First-principles data

C6H10O5 (P2_1, no. 4) | r2SCAN+rVV10 | electron effective mass 11.00 m_0
Na2RaCl4 (Cmcm, no. 63) | r2SCAN+rVV10 | electron effective mass 0.63 m_0
Li2MnSnCl8 (P2/m, no. 10) | r2SCAN+U+rVV10 | electron effective mass 0.90 m_0
La3Y13O24 (C2) | DFT-r2SCAN | electron effective mass 0.67 m_0
K3Mg2HgF9 (P-3m1, no. 164) | DFT-r2SCAN | electron effective mass 0.89 m_0
Cs3Y2Br9 (R-3c, no. 167) | r2SCAN+rVV10 | electron effective mass 4.40 m_0
Rb2SrV3F12 (C2/m) | r2SCAN+U | electron effective mass 7.70 m_0
ScPSe3S (P-1, no. 2) | r2SCAN+rVV10 | electron effective mass 0.98 m_0
Tl2CaCl3F (Immm, no. 71) | r2SCAN+rVV10 | electron effective mass 0.52 m_0
BiScTe3 (R3m, no. 160) | r2SCAN+rVV10 | electron effective mass 1.10 m_0
CaPbBr4 (P2/m, no. 10) | r2SCAN+rVV10 | electron effective mass 0.77 m_0
KCrAs2OSe6 (C2) | r2SCAN+rVV10 | electron effective mass 0.78 m_0